According to PBEsol, lithium niobite (LiNbO₂) (ε_[112̄0] = -1%, uniaxial) has an E(ε) − E(0) of 1.226 meV atom⁻¹ and a uniaxial stress (tension positive) of -4.201 GPa.
At the PET-MAD-S 1.6 (machine-learned potential) level, tetragonal Ga₅PAs₄ (I4̄m2, tetragonal) (+0.8% (001) biaxial strain) shows an E(ε) − E(0) of 0.954 meV atom⁻¹ and an average in-plane stress (σ_xx + σ_yy)/2 (tensile > 0) of 0.852 GPa.
According to r2SCAN+rVV10, CdHgSTe (Pmm2) (+1.6% biaxial strain in the (001) plane) has an E(ε) − E(0) of 1.700 meV atom⁻¹ and an average in-plane stress (σ_xx + σ_yy)/2 (tensile > 0) of 0.568 GPa.
At the r2SCAN level, trigonal Ba₂ZnF₆ (P3̄m1, trigonal) (ε_[0001] = -1.5%, uniaxial) shows an E(ε) − E(0) of 0.901 meV atom⁻¹ and a uniaxial stress (tension positive) of -1.335 GPa.
According to r2SCAN, hafnon (HfSiO₄) (+1% (100) biaxial strain) has an E(ε) − E(0) of 3.747 meV atom⁻¹ and an average in-plane stress (σ_xx + σ_yy)/2 (tensile > 0) of 5.459 GPa.
At the rVV10 level, gamma-H4NBr (P4/nmm) (-0.75% uniaxial strain along [100]) shows an E(ε) − E(0) of 0.045 meV atom⁻¹ and a uniaxial stress (tension positive) of -0.179 GPa.
At the PBEsol level, Zn2SiO4-III (Pnma) (+3% shear strain between [001] and [010]) shows an E(ε) − E(0) of 1.413 meV atom⁻¹ and a shear stress of 1.214 GPa.
At the HSE03 level, rhombohedral GaAl₃P₂Bi₂ (R3m, rhombohedral) (+0.75% (0001) biaxial strain) shows an E(ε) − E(0) of 1.131 meV atom⁻¹ and an average in-plane stress (σ_xx + σ_yy)/2 (tensile > 0) of 0.948 GPa.
According to optPBE-vdW, Hf2Mn3Ir (R-3m) (-1% biaxial strain in the (11-20) plane) (remark: not the ground state; doubtful) has an E(ε) − E(0) of 3.196 meV atom⁻¹ and an average in-plane stress (σ_xx + σ_yy)/2 (tensile > 0) of -3.413 GPa.
At the PBEsol level, cubic Ba₂ZrPbO₆ (Fm3̄m, cubic) (uniaxial ε_[111] = +1%, ε_⊥ = 0) shows an E(ε) − E(0) of 1.090 meV atom⁻¹ and a uniaxial stress (tension positive) of 2.300 GPa.
At the rVV10 level, tetragonal Mg₃BN₃ (P4/mmm, tetragonal) (-2% (001) biaxial strain) shows an E(ε) − E(0) of 8.307 meV atom⁻¹ and an average in-plane stress (σ_xx + σ_yy)/2 (tensile > 0) of -6.056 GPa.
According to BEEF-vdW, CuAu-type CuInS₂ (+0.5% (001) biaxial strain) has an E(ε) − E(0) of 0.240 meV atom⁻¹ and an average in-plane stress (σ_xx + σ_yy)/2 (tensile > 0) of 0.347 GPa.
According to r2SCAN, B1 CaO (uniaxial ε_[110] = +1.6%, ε_⊥ = 0) has an E(ε) − E(0) of 2.405 meV atom⁻¹ and a uniaxial stress (tension positive) of 3.442 GPa.
At the r2SCAN level, GaAl2P3 (Imm2) (+3% biaxial strain in the (001) plane, other dimensions held) shows an E(ε) − E(0) of 21.93 meV atom⁻¹ and an average in-plane stress (σ_xx + σ_yy)/2 (tensile > 0) of 5.441 GPa.
According to PBEsol, MgZnIn4O8 (F-43m) (-2.25% uniaxial strain along [111], other dimensions held) has an E(ε) − E(0) of 4.924 meV atom⁻¹ and a uniaxial stress (tension positive) of -5.553 GPa.
At the PBEsol level, paratellurite (TeO₂) (-1% (110) biaxial strain) shows an E(ε) − E(0) of 1.355 meV atom⁻¹ and an average in-plane stress (σ_xx + σ_yy)/2 (tensile > 0) of -1.556 GPa.
According to PBEsol, orthorhombic Mg₅SSe₄ (Immm, orthorhombic) (ε_[010] = +3.6%, uniaxial) has an E(ε) − E(0) of 7.932 meV atom⁻¹ and a uniaxial stress (tension positive) of 3.428 GPa.
At the PET-OMat-S (machine-learned potential) level, cubic Ca₃PBr₃ (Pm3̄m, cubic) (ε_[001] = -0.5%, uniaxial) shows an E(ε) − E(0) of 0.192 meV atom⁻¹ and a uniaxial stress (tension positive) of -0.418 GPa.
At the PBEsol level, MgLa2GeO6 (R-3) (+2% uniaxial strain along [11-20]) shows an E(ε) − E(0) of 3.220 meV atom⁻¹ and a uniaxial stress (tension positive) of 4.554 GPa.
At the rVV10 level, monoclinic HfSe₃ (P2₁/m, monoclinic) (uniaxial ε_[010] = +1.5%, ε_⊥ = 0) shows an E(ε) − E(0) of 2.039 meV atom⁻¹ and a uniaxial stress (tension positive) of 1.780 GPa.
At the PET-OMat-S+D3(BJ) (machine-learned potential) level, rhombohedral Sc₂YAl₂N₅ (R3m, rhombohedral) (-1.5% (0001) biaxial strain) shows an E(ε) − E(0) of 7.649 meV atom⁻¹ and an average in-plane stress (σ_xx + σ_yy)/2 (tensile > 0) of -7.936 GPa.
According to r2SCAN, orthorhombic Ta₂O₅ (Pmmn, orthorhombic) (ε_[010] = +1.5%, uniaxial) has an E(ε) − E(0) of 2.397 meV atom⁻¹ and a uniaxial stress (tension positive) of 3.679 GPa.
At the r2SCAN+rVV10+SOC level, Na2PbGeSe4 (Cm) (+2.25% biaxial strain in the (010) plane) shows an E(ε) − E(0) of 1.947 meV atom⁻¹ and an average in-plane stress (σ_xx + σ_yy)/2 (tensile > 0) of 0.557 GPa.
At the PET-OMat-S (machine-learned potential) level, BaAg2GeSSe3 (P1) (+1% uniaxial strain along [100]) shows an E(ε) − E(0) of 0.335 meV atom⁻¹ and a uniaxial stress (tension positive) of 0.381 GPa.